[optB88-vdW] MgNi₃ in P4̄m2, #115, neutral magnesium antisite on the nickel site (Mg(Ni)) (16-fold site), 24-site supercell: electronic density of states near the Fermi level (within about 0.4 eV) = 0.936 states/eV per atom
[r2SCAN meta-GGA] NiAl2O4 in Fd-3m, Co substituting for Ni, 25% Co (remark: doubtful: the cells may differ in a second way, such as a distortion that only some of them made, so their differences needn't come from the stated change): electronic density of states near the Fermi level (within about 0.4 eV) = 0.110 states/eV per atom
[optB86b-vdW] La₂GaAl₇ in P4mm, #99: electronic density of states near the Fermi level (within about 0.4 eV) = 0.478 states/eV per atom
[DFT (PBEsol)] cubic perovskite BaMoO3 in Pm-3m, Na substituting for Ba, 12.5% Na: electronic density of states near the Fermi level (within about 0.4 eV) = 0.349 states/eV per atom
[r2SCAN+D3(BJ)] CaCu₂Sb₂O₄Se₂ in C2/m, #12, bismuth replacing antimony (Bi(Sb)), 1 of 8 replaced: electronic density of states near the Fermi level (within about 0.4 eV) = 0.349 states/eV per atom
[PBEsol+SOC] Zr₂V₃Al in R3̄m, #166, neutral aluminum vacancy (Vac(Al)), 24-site supercell: electronic density of states near the Fermi level (within about 0.4 eV) = 1.618 states/eV per atom
[r2SCAN+SOC] Nb6WAl in Pm-3, Cd substituting for Al, 1 in 4: electronic density of states near the Fermi level (within about 0.4 eV) = 0.830 states/eV per atom
[HSE06 hybrid DFT] Ca2MgAg4Al3 in P-4m2, Ti substituting for Ca, 12.5% Ti: electronic density of states near the Fermi level (within about 0.4 eV) = 0.369 states/eV per atom
[r2SCAN+rVV10] TaSi2 in P3112, Mn substituting for Ta, 1 in 9: electronic density of states near the Fermi level (within about 0.4 eV) = 0.286 states/eV per atom
[DFT (PBEsol)] LaPt₂Zn₄ in P4₂/mnm, #136: electronic density of states near the Fermi level (within about 0.4 eV) = 0.378 states/eV per atom
[HSE12s] CoCuIn in Cmcm, #63, gold replacing cobalt (Au(Co)), 1 of 8 replaced: electronic density of states near the Fermi level (within about 0.4 eV) = 0.239 states/eV per atom, spin polarization P close to the Fermi level = -1.79 %, total spin magnetic moment of the cell = 1.846 Bohr magnetons, highest spin magnetic moment among all atomic sites = 2.032 Bohr magnetons
[HSE06 hybrid DFT] Co₂Ga₃ in P3̄m1, #164: electronic density of states near the Fermi level (within about 0.4 eV) = 0.542 states/eV per atom
[r2SCAN meta-GGA] Pd₂As in Cc, #9, neutral palladium vacancy (V(Pd)) (next to 4 As and 8 Pd), 36-site supercell: electronic density of states near the Fermi level (within about 0.4 eV) = 0.371 states/eV per atom
[DFT (PBEsol)] TiNbAlN in P6̄m2, #187, neutral niobium antisite on the aluminum site (Nb(Al)) (next to 6 Al and 6 Ti), 32-site supercell: electronic density of states near the Fermi level (within about 0.4 eV) = 0.508 states/eV per atom
[HSE06 hybrid DFT] V₃Mo₅ in Im3̄m, #229: electronic density of states near the Fermi level (within about 0.4 eV) = 0.511 states/eV per atom
[r2SCAN+SOC] Nb₃Ir in Pm3̄n, #223, tungsten replacing iridium (W(Ir)), 1 of 8 replaced: electronic density of states near the Fermi level (within about 0.4 eV) = 0.666 states/eV per atom
[DFT (PBEsol)] RhBiS₂ in R3̄m, #166, manganese replacing rhodium (Mn(Rh)), with 25% manganese: electronic density of states near the Fermi level (within about 0.4 eV) = 0.362 states/eV per atom, spin polarization P close to the Fermi level = -34.82 %, highest spin magnetic moment among all atomic sites = 2.309 Bohr magnetons
[HSE06 hybrid DFT] CaMgSc₂Zn₄ in R3̄m, #166, neutral calcium vacancy (V(Ca)), 32-site supercell: electronic density of states near the Fermi level (within about 0.4 eV) = 0.454 states/eV per atom
[HSE06 hybrid DFT] Ir₃Rh in P4/mmm, #123, neutral iridium vacancy (V(Ir)) (next to 8 Ir and 4 Rh), 32-site supercell: electronic density of states near the Fermi level (within about 0.4 eV) = 0.749 states/eV per atom
[OFR2] TaMoS₂Te₂ in Pm, #6: electronic density of states near the Fermi level (within about 0.4 eV) = 0.563 states/eV per atom
[DFT (PBEsol)] inverse Heusler Mn₂CoGe, molybdenum replacing cobalt (Mo(Co)), 1 of 8 replaced (remark: doubtful): electronic density of states near the Fermi level (within about 0.4 eV) = 0.759 states/eV per atom, spin polarization P close to the Fermi level = 55.87 %, total spin magnetic moment of the cell = 21.02 Bohr magnetons, highest spin magnetic moment among all atomic sites = 2.655 Bohr magnetons
[DFT (PBEsol)] ReAgF₆ in R3̄, #148, neutral fluorine vacancy (V(F)), 32-site supercell: electronic density of states near the Fermi level (within about 0.4 eV) = 0.442 states/eV per atom, spin polarization P close to the Fermi level = 99.50 %, total spin magnetic moment of the cell = 9 Bohr magnetons, highest spin magnetic moment among all atomic sites = 1.305 Bohr magnetons
[DFT-LDA] Ti₂Sn₃SSe₉ in P1, #1, bismuth replacing selenium (Bi(Se)) (site 6 of 9), 1 of 18 replaced: electronic density of states near the Fermi level (within about 0.4 eV) = 0.312 states/eV per atom
[r2SCAN meta-GGA] Zr3CN2 in P-6m2, O substituting for N (site 1 of 2), 1 in 12 (remark: doubtful: the average over energy may be far from the value at the Fermi level itself, and can even change the other way): electronic density of states near the Fermi level (within about 0.4 eV) = 0.253 states/eV per atom
[HSE06 hybrid DFT] CuAl2-type diiron boride, oxygen replacing boron (O(B)), with 12.5% oxygen (remark: doubtful: the cell isn't fully relaxed): electronic density of states near the Fermi level (within about 0.4 eV) = 0.290 states/eV per atom, spin polarization P close to the Fermi level = -30.99 %, total spin magnetic moment of the cell = 45.69 Bohr magnetons, highest spin magnetic moment among all atomic sites = 3.175 Bohr magnetons
[HISS] IrPdCuGa in F4̄3m, #216, neutral copper antisite on the gallium site (Cu(Ga)), 32-site supercell: electronic density of states near the Fermi level (within about 0.4 eV) = 0.321 states/eV per atom
[DFT (PBEsol)] Ta₂GaC MAX phase, lithium replacing tantalum (Li(Ta)), 1 of 16 replaced: electronic density of states near the Fermi level (within about 0.4 eV) = 0.320 states/eV per atom
[MS1] YPd₄P₂ in P4₂/mnm, #136, neutral interstitial yttrium (Yᵢ), 28-site supercell: electronic density of states near the Fermi level (within about 0.4 eV) = 0.390 states/eV per atom
[DFT (PBEsol)] fcc vanadium dihydride, neutral oxygen interstitial defect (Oᵢ), 24-site supercell: electronic density of states near the Fermi level (within about 0.4 eV) = 0.533 states/eV per atom, total spin magnetic moment of the cell = 0.040 Bohr magnetons, highest spin magnetic moment among all atomic sites = 0.006 Bohr magnetons
[r2SCAN-L] TiMo₅Al₂ in R3̄m, #166, gallium replacing aluminum (Ga(Al)), 1 of 8 replaced: electronic density of states near the Fermi level (within about 0.4 eV) = 1.131 states/eV per atom
[vdW-DF3-opt1] Ba₆O₅F in C2/m, #12: electronic density of states near the Fermi level (within about 0.4 eV) = 0.184 states/eV per atom
[DFT-LDA] NiNbP2 in P63/mmc, W substituting for Nb, 1 in 8: electronic density of states near the Fermi level (within about 0.4 eV) = 0.374 states/eV per atom